Task: estimate the vdW-DF2 result for Mg2GeO4 (magnesium orthogermanate) (space group Fd-3m, cubic) (under uniaxial strain of +3% in the [001] direction, other dimensions fixed).
Answer: strain-induced change in total energy 6.752 meV per atom and axial stress under uniaxial loading (tensile positive) 6.820 GPa

Task: estimate the GW (G0W0@r2SCAN) result for Na4AgI5 (space group Immm, orthorhombic).
Answer: calculated smallest direct gap 4.331 eV